According to r²SCAN+rVV10, Rb2NbBr5Cl (space group I4mm, No. 107) has a mean local plus induced spin moment per Nb atom of 1 Bohr magnetons.
According to r2SCAN, V2CoSi (space group Ama2, No. 40) has a mean local plus induced spin moment per Co atom of 0.91 Bohr magnetons.